Simulation summary

We ran r2SCAN on Ba<sub>2</sub>O<sub>5</sub>Sc<sub>2</sub> (C2/m) and found that its ε<sub>s</sub> is 15.6. When LiO (P4<sub>2</sub>/mnm) (12 GPa) is calculated with r2SCAN, the ε<sub>s</sub> is 9.2. When RbVOCl4 (C2) is calculated with PBEsol (remark: doubtful), the ε<sub>s</sub> is 7.1. When CaSc2TiO6 (R-3) (on the lattice of CaSc2HfO6) is calculated with PBEsol, the ε<sub>s</sub> is 35.3. When CaHfO3 (R-3) is calculated with r2SCAN, the ε<sub>s</sub> is 13.0. When AtClH<sub>8</sub>N<sub>2</sub> (F-43m) is calculated with r2SCAN+D4, the ε<sub>s</sub> is 10.1. When Ag<sub>6</sub>F<sub>8</sub>Sr (R-3) ([1-100] axis strained by +3%, remaining dimensions unchanged) is calculated with PBEsol (remark: doubtful), the ε<sub>s</sub> is 12.4. When Ba<sub>2</sub>Br<sub>2</sub>CN<sub>2</sub> (C2/m) (-0.5% isotropic strain within the (001) plane) is calculated with r2SCAN, the ε<sub>s</sub> is 7.7.